Simulation summary

rhombohedral Ti$_2$WZr$_2$C$_5$ (space group R-3m), B$_\text{C}$ (next to 6 Ti), 1/20 substitution by r²SCAN+SOC → D(E) averaged from about 0.4 eV below to about 0.4 eV above E$_F$ 0.235 states/eV per atom
tetragonal Rh$_5$Ti$_4$Mg (space group P4/mmm), (110) slab, slab thickness = 4.4 Å by optB88-vdW → computed band gap E$_g$ 0.00 eV
tetragonal AlYN$_2$ (space group P-4m2), Ge$_\text{Al}$, 1/8 substitution by PET-OMAD-S (machine-learned potential) → substitution energy E$_{sub}$ 2.10 eV
rhombohedral CdSrAsI (space group R-3m), two-dimensional structure, 1-layer-thick film by optB88-vdW → electron effective mass 0.08 mₑ
monoclinic CdSnBr$_2$I$_2$ (space group C2/m) by LC-ωPBE → computed band gap E$_g$ 7.35 eV
MgSiO$_3$ post-perovskite by r²SCAN+rVV10 → formation energy -2.90 eV/atom; vs observed: MgSiO3 (phase not stated): formation enthalpy -370.2 kcal/mol (298 K)
tetragonal Ru$_3$NbTi$_2$ (space group P4/mmm), (110) slab, slab thickness = 8.7 Å by hybrid DFT (HSE06) → D(E) averaged from about 0.2 eV below to about 0.2 eV above E$_F$ 0.425 states/eV per atom
rhombohedral PdBa$_2$Se (space group R-3m), (11-20) slab, slab thickness = 9.1 Å by mBEEF (remark: doubtful: it includes the strain energy of another functional's geometry) → specific surface energy 0.53 J/m^2
tetragonal ZnPt$_4$Co (space group P4/mmm), (110) slab, slab thickness = 5.8 Å by DFT (r2SCAN) → electron work function 5.28 eV
monoclinic CuAsF$_5$ (space group C2/c) by rVV10 (remark: not the ground state) → net magnetic moment μ 0.14 μB per atom
orthorhombic InPt$_6$Co (space group Pmmm), Ru$_\text{Co}$, 1/4 substitution by PET-OMat-S (machine-learned potential) → substitution energy E$_{sub}$ 0.47 eV
tetragonal Hf$_3$Si (space group I-4), (100) slab, slab thickness = 10.8 Å by DFT (r2SCAN) → specific surface energy 2.08 J/m^2